r²SCAN run on Rh2GeSi [P21/m] finished: shear modulus G = 80.7 GPa, E = 212 GPa, lateral contraction ratio ν = 0.31, theoretical density = 8.86 g/cc, bulk modulus under hydrostatic loading = 177 GPa, elastic anisotropy (universal index) = 1.4
r²SCAN run on pyrochlore Bi2Ru2O7 finished: shear modulus G = 86.5 GPa, E = 225 GPa, lateral contraction ratio ν = 0.30, theoretical density = 8.82 g/cc, bulk modulus under hydrostatic loading = 189 GPa, elastic anisotropy (universal index) = 0.01
r²SCAN+U run on Sr2MoO4 [No. 61] finished: shear modulus G = 54.1 GPa, E = 143 GPa, lateral contraction ratio ν = 0.32, theoretical density = 5.49 g/cc, bulk modulus under hydrostatic loading = 131 GPa, elastic anisotropy (universal index) = 1.4
r²SCAN run on Mg5Zn4Al4 [No. 87] finished: shear modulus G = 23.9 GPa, E = 63.5 GPa, lateral contraction ratio ν = 0.33, theoretical density = 3.47 g/cc, bulk modulus under hydrostatic loading = 61.4 GPa, elastic anisotropy (universal index) = 0.73
r²SCAN+rVV10 run on BaAg2S2 [No. 141] finished: shear modulus G = 14.3 GPa, E = 38.5 GPa, lateral contraction ratio ν = 0.35, theoretical density = 5.30 g/cc, bulk modulus under hydrostatic loading = 39.5 GPa, elastic anisotropy (universal index) = 2.8
r²SCAN run on Sc2Pd3Al [P-3m1] finished: shear modulus G = 37.1 GPa, E = 102 GPa, lateral contraction ratio ν = 0.37, theoretical density = 7.27 g/cc, bulk modulus under hydrostatic loading = 134 GPa, elastic anisotropy (universal index) = 0.44
r²SCAN run on Ag2CuAuF6 [No. 2] finished: shear modulus G = 14.0 GPa, E = 38.8 GPa, lateral contraction ratio ν = 0.38, theoretical density = 7.21 g/cc, bulk modulus under hydrostatic loading = 50.7 GPa, elastic anisotropy (universal index) = 3.6
r²SCAN+U run on MnNb3O6 [C2/m] finished: shear modulus G = 83.7 GPa, E = 220 GPa, lateral contraction ratio ν = 0.31, theoretical density = 6.03 g/cc, bulk modulus under hydrostatic loading = 193 GPa, elastic anisotropy (universal index) = 0.63
r²SCAN+rVV10 run on C24H38Cu4I6N4O4 [No. 2] finished: shear modulus G = 6.2 GPa, E = 16.0 GPa, lateral contraction ratio ν = 0.30, theoretical density = 2.70 g/cc, bulk modulus under hydrostatic loading = 12.6 GPa, elastic anisotropy (universal index) = 3.4
r²SCAN run on MgP2O6 [No. 15] finished: shear modulus G = 57.7 GPa, E = 142 GPa, lateral contraction ratio ν = 0.23, theoretical density = 2.98 g/cc, bulk modulus under hydrostatic loading = 85.6 GPa, elastic anisotropy (universal index) = 0.46 [measured: MgP2O6 (amorphous): density 2.43 g/cm³ (melt-quenched glass)]
r²SCAN run on Ba2Zn2O2TeSe [P3m1] finished: shear modulus G = 24.3 GPa, E = 63.0 GPa, lateral contraction ratio ν = 0.29, theoretical density = 5.47 g/cc, bulk modulus under hydrostatic loading = 50.4 GPa, elastic anisotropy (universal index) = 0.09
r²SCAN run on CrMn2GaN [No. 123] finished: shear modulus G = 73.0 GPa, E = 183 GPa, lateral contraction ratio ν = 0.25, theoretical density = 6.58 g/cc, bulk modulus under hydrostatic loading = 122 GPa, elastic anisotropy (universal index) = 0.24
r²SCAN run on Hf4Fe3Rh [No. 47] finished: shear modulus G = 75.2 GPa, E = 196 GPa, lateral contraction ratio ν = 0.30, theoretical density = 12.8 g/cc, bulk modulus under hydrostatic loading = 165 GPa, elastic anisotropy (universal index) = 0.25
r²SCAN+rVV10 run on NbTe4 [P4/mcc] finished: shear modulus G = 24.9 GPa, E = 62.6 GPa, lateral contraction ratio ν = 0.25, theoretical density = 6.81 g/cc, bulk modulus under hydrostatic loading = 42.5 GPa, elastic anisotropy (universal index) = 1.0
r²SCAN+rVV10 run on C11H13FN2O5 [P-1] finished: shear modulus G = 9.0 GPa, E = 23.3 GPa, lateral contraction ratio ν = 0.30, theoretical density = 1.65 g/cc, bulk modulus under hydrostatic loading = 14.9 GPa, elastic anisotropy (universal index) = 7.1
r²SCAN run on Np2C3 [No. 220] finished: shear modulus G = 85.4 GPa, E = 205 GPa, lateral contraction ratio ν = 0.20, theoretical density = 12.1 g/cc, bulk modulus under hydrostatic loading = 115 GPa, elastic anisotropy (universal index) = 0.03 [measured: density 12.785 g/cm³ (X-ray)]